ZrSeTe (I2_12_12_1), -0.5% uniaxial strain along [010]
functional: HSE06
strong-absorption onset (α = 10 μm⁻¹): 2.342 eV
spectral reflectance at 589 nm: 26.27 %
index of refraction at 589 nm: 3.097
k (589 nm): 0.129
index of refraction at 193 nm: 1.421
k (193 nm): 1.301

RbMnS2 (I-4m2), on the lattice of RbMnSe2
functional: SCAN+rVV10
magnetization M: 1.00 μ_B/atom

FeB-type zirconium monogermanide, at 4 GPa
functional: r2SCAN
first-shell Ge bond distance (max.): 3.016 angstrom
relative volume variation: -2.810 %

Ca4CdPb2 (R-3m)
functional: HSE06
enthalpy of formation: -0.55 eV atom⁻¹